| Crystal | Symmetry | Case | measured | Functional | Remark | Result |
|---|---|---|---|---|---|---|
| K2NiF4-type Ba2ZrO4 | - | silicon on the oxygen site (next to 1 Zr), on 1 of 20 sublattice sites | - | TM | doubtful: it includes the strain energy of another functional's geometry | ΔE_sub 8.47 eV |
| rhombohedral MnNiF6 | R-3, No. 148 | - | saturation moment per atom 0.569 μB (LiSbF6 type, 4.2 K, magnetization vs 1/H) | r2SCAN+rVV10 | - | total magnetic moment per atom 0.62 μB per atom |
| orthorhombic ScMo2Al2In2 | Imm2, No. 44 | - | - | LDA | - | atomic volume 17.5 Å3/atom |
| Pb7SnS8 | P4/mmm | - | - | r2SCAN+rVV10 | - | computed highest occupied to lowest unoccupied eigenvalue gap 0.019 eV |
| tetragonal Zr3Ge2 | P4/mbm, No. 127 | neutral zirconium-site vacancy (6-fold site), supercell of 30 atoms | - | r²SCAN | - | electronic DOS in a window of about ±0.4 eV centered on the Fermi energy 0.682 states/eV per atom |
| monoclinic In2Al3BAs6 | Cm, No. 8 | germanium on the indium site (site 2 of 2), on 1 of 6 sublattice sites | - | PET-MAD-S 1.6 (machine-learned potential) | - | ΔE_sub 0.51 eV |
| In6Sn7 | R-3m | (0001) surface, 10.1 Å film | - | WC | - | work function Φ 4.01 eV |
| monoclinic Fe6Sn | C2/m, No. 12 | - | - | GGA-PBEsol | - | total magnetic moment per atom 1.88 μB per atom |